Calculated properties

Er2MgSe4 in Fd-3m
functional: r2SCAN+rVV10
mean Bader basin volume V_Bader of Er: 15.4 Å3
mean Bader basin volume V_Bader of Mg: 7.1 Å3
mean Bader basin volume V_Bader of Se: 37.9 Å3

Ge2LaTaTi in I-4m2
functional: r2SCAN meta-GGA
mean Bader basin volume V_Bader of La: 21.9 Å3
mean Bader basin volume V_Bader of Ti: 12.2 Å3
mean Bader basin volume V_Bader of Ta: 20.8 Å3
mean Bader basin volume V_Bader of Ge: 24.3 Å3

AlCoCrIr in F-43m
functional: r2SCAN meta-GGA
mean Bader basin volume V_Bader of Cr: 9.5 Å3
mean Bader basin volume V_Bader of Co: 13.0 Å3
mean Bader basin volume V_Bader of Ir: 23.4 Å3
mean Bader basin volume V_Bader of Al: 4.8 Å3

Mg8Ir2Sn in Immm
functional: r2SCAN meta-GGA
mean Bader basin volume V_Bader of Mg: 6.8 Å3
mean Bader basin volume V_Bader of Ir: 52.2 Å3
mean Bader basin volume V_Bader of Sn: 50.3 Å3

Al2CFeTa3 in Fd-3m
functional: r2SCAN meta-GGA
mean Bader basin volume V_Bader of Ta: 15.1 Å3
mean Bader basin volume V_Bader of Fe: 21.2 Å3
mean Bader basin volume V_Bader of Al: 9.5 Å3
mean Bader basin volume V_Bader of C: 11.3 Å3

LaSn6Y in P4/mmm
functional: r2SCAN meta-GGA
mean Bader basin volume V_Bader of La: 22.9 Å3
mean Bader basin volume V_Bader of Y: 17.2 Å3
mean Bader basin volume V_Bader of Sn: 29.0 Å3

Al3Cu2FeScZr2 in Amm2
functional: r2SCAN meta-GGA
mean Bader basin volume V_Bader of Sc: 11.4 Å3
mean Bader basin volume V_Bader of Zr: 15.5 Å3
mean Bader basin volume V_Bader of Fe: 24.8 Å3
mean Bader basin volume V_Bader of Cu: 22.9 Å3
mean Bader basin volume V_Bader of Al: 12.0 Å3

AlVZr2 in P4/mmm
functional: r2SCAN meta-GGA
mean Bader basin volume V_Bader of Zr: 17.9 Å3
mean Bader basin volume V_Bader of V: 18.8 Å3
mean Bader basin volume V_Bader of Al: 22.3 Å3

TlCu(CO3)(OH) in P63/m
functional: r2SCAN+U+rVV10
mean Bader basin volume V_Bader of Tl: 31.6 Å3
mean Bader basin volume V_Bader of Cu: 9.3 Å3
mean Bader basin volume V_Bader of H: 2.9 Å3
mean Bader basin volume V_Bader of C: 3.4 Å3
mean Bader basin volume V_Bader of O: 13.4 Å3

NiSc2Si2 in P4/mbm
functional: r2SCAN meta-GGA
mean Bader basin volume V_Bader of Sc: 11.2 Å3
mean Bader basin volume V_Bader of Ni: 17.9 Å3
mean Bader basin volume V_Bader of Si: 19.5 Å3

α-cobalt pyrophosphate in P2_1/c
functional: r2SCAN+U
mean Bader basin volume V_Bader of Co: 10.1 Å3
mean Bader basin volume V_Bader of P: 2.7 Å3
mean Bader basin volume V_Bader of O: 13.7 Å3

C18H13Br3N2O in P-1
functional: r2SCAN+rVV10
mean Bader basin volume V_Bader of C: 9.6 Å3
mean Bader basin volume V_Bader of H: 6.4 Å3
mean Bader basin volume V_Bader of O: 18.2 Å3
mean Bader basin volume V_Bader of N: 13.2 Å3
mean Bader basin volume V_Bader of Br: 35.4 Å3